Computed values

MACE-MPA-0 (machine-learned potential) run on Co2Pd2PtMn4 [No. 12] finished: formation energy from the elements = -0.05 eV/atom
HSE run on Na4LiSbO5 [No. 8] finished: formation energy from the elements = -1.62 eV/atom
BEEF-vdW run on Ni6CoPt [No. 187] finished: formation energy from the elements = 0.00 eV/atom
OFR2 run on CrIr3 [Pmmn] (remark: doubtful: it includes the strain energy of another functional's geometry) finished: formation energy from the elements = -0.18 eV/atom
GGA-PBEsol run on Y2Ni3B6 [Cmmm] finished: formation energy from the elements = -0.62 eV/atom
GGA-PBEsol run on Cs2Cd2SPo2 [No. 12] finished: formation energy from the elements = -0.72 eV/atom
r²SCAN run on Na2LiRh3S6 [No. 148] finished: formation energy from the elements = -0.96 eV/atom
PET-OMat-S+D3(BJ) (machine-learned potential) run on In4As3PS8Se8 [No. 5] finished: formation energy from the elements = -0.25 eV/atom